DFT results

crystal, symmetry, system, method, result
Ni9ZnSb2, I4/mmm, I4/mmm order with 67% unlike pairs, r2SCAN, density of states within about 0.4 eV of the Fermi level 0.822 states/eV per atom; energy relative to the P4/mmm order 7.770 meV/atom
Al5Ga3N4As4, Cm, -, LDA, density of states within about 0.4 eV of the Fermi level 0.131 states/eV per atom
HfZr3Ti3Sn, P3m1, -, PBEsol, density of states within about 0.4 eV of the Fermi level 1.119 states/eV per atom
NbPt3S3Se5, P3m1, -, r²SCAN+D3(BJ), density of states within about 0.4 eV of the Fermi level 0.293 states/eV per atom